Compound & Symmetry & Theory & E$_{form}$ [eV atom⁻¹] \\
\hline
TaMoSe$_{4}$ & Pm & r2SCAN+rVV10 & -0.8 \\
CsLiWO4 & R3 & DFT-PBE & -2.3 \\
monoclinic double perovskite La$_{2}$CoFeO$_{6}$ & - & DFT-r2SCAN & -2.7 \\
Ni$_{3}$InH & P6$_{3}$/mmc & DFT-r2SCAN & -0.1 \\
GdRh$_{2}$S & P4mm & DFT-r2SCAN & -1.0 \\
B2 VRu & Pm-3m & DFT-PBE & -0.2 \\
Li2Ni2TeO6 & C2/m & r2SCAN+U & -1.6 \\
Li$_{8}$LaAl$_{4}$ & I4/mmm & DFT-PBE & -0.2 \\
LaCu$_{3}$Fe$_{4}$O$_{12}$ & Im$\bar{3}$ & r2SCAN+U & -1.6 \\
KAuTe$_{2}$ & C2/m & HSEsol & -0.5 \\
LiPd$_{6}$B & R$\bar{3}$ & DFT-r2SCAN & -0.3 \\
Hf$_{5}$MoSi$_{4}$ & P4/m & DFT-r2SCAN & -0.8 \\